compound, case, method, calculated band gap [eV]
AuAgIn, "(001)-oriented slab, approximately 9 Å thick", hybrid DFT (HSE06), 0.0